With r2SCAN, we obtain for the (11-20) surface plane of Zr2Ni3Sn2 (R3m) (6.5 Å film) an electron work function of 4.15 eV.

With r2SCAN, we obtain for the (001) surface of MnCo4Ge6 (I-42m) (4.3 Å film) (remark: doubtful) an electron work function of 5.02 eV.

Calculations on the (001) surface of WPt8 (I4/mmm) (3.9 Å film) with r2SCAN+SOC yield an electron work function of 5.53 eV.

Calculations on a (110)-oriented slab of RhPdZnGa (about 8 Å thick, with Cd for the outermost Ga) with SCAN+rVV10 (remark: doubtful) yield an electron work function of 4.66 eV.

Calculations on the (110) surface plane of Cr3Ru (P4/mmm) (4.0 Å film) with r2SCAN+rVV10 (remark: doubtful: the run may have ended in a false, metastable or unconverged electronic or spin state) yield an electron work function of 4.54 eV.

With TM, we obtain for the (11-20) surface of TiPdGe (P63mc) (4.2 Å film) an electron work function of 4.51 eV.

Calculations on the (001) surface plane of AuSn2 (C2/c) (6.4 Å film) with HSE06 yield an electron work function of 4.38 eV.

Calculations on the (110) surface of Hf5Ru4In (P4/mmm) (6.7 Å film) with r2SCAN yield an electron work function of 4.35 eV.

Calculations on the (110) surface of Sc3CP (Cmcm) (13.3 Å film) with HSE03 yield an electron work function of 3.49 eV.

Calculations on the (110) surface plane of Pt2Ni3 (I4/mmm) (3.8 Å film) with r2SCAN yield an electron work function of 5.31 eV.

Calculations on the (010) surface plane of TaNb2W2Mo (Amm2) (4.5 Å film) with r2SCAN+SOC yield an electron work function of 4.56 eV.

Calculations on the (110) surface plane of Hf2ZrO (Pnna) (9.4 Å film) with PBEsol yield an electron work function of 3.40 eV.

Calculations on the (110) surface plane of Zr4VCN4 (I4mm) (4.5 Å film) with PBEsol yield an electron work function of 2.61 eV.

With rVV10, we obtain for a freestanding sheet of PdTa2Te6 (C2/m) (2 layers) an electron work function of 4.82 eV.

Calculations on a (11-20)-oriented slab of SrAu2Ga2Sn (about 9 Å thick) with HSE06 yield an electron work function of 3.80 eV.

Calculations on the (010) surface plane of YZr2Ga (Cmcm) (10.3 Å film) with LDA yield an electron work function of 3.12 eV.

With MVS, we obtain for a sheet of CoTeBr (Pmmn) (2 layers) an electron work function of 6.07 eV.

Calculations on the (100) surface of CaAu2GaAl (I-4m2) (8.3 Å film) with PBEsol yield an electron work function of 3.98 eV.

With PBEsol, we obtain for a (110)-oriented slab of ZrTaC (about 9 Å thick (on the ordered crystal's own axes), with Si for the outermost C) an electron work function of 3.87 eV.

Calculations on the (110) surface plane of NiB (I4_1/amd) (6.2 Å film) with r2SCAN yield an electron work function of 5.39 eV.

Calculations on the (11-20) surface of Sc2InS (R-3m) (5.3 Å film) with HISS yield an electron work function of 3.24 eV.

Calculations on the (001) surface plane of Au5Cu6Zn (Immm) (11.8 Å film) with r2SCAN yield an electron work function of 4.79 eV.

Calculations on the (10-10) surface plane of ZrTiSn (P-62m) (12.9 Å film) with r2SCAN yield an electron work function of 3.78 eV.

With BEEF-vdW, we obtain for the (100) surface of La3Cu (Pnma) (3.5 Å film) an electron work function of 2.94 eV.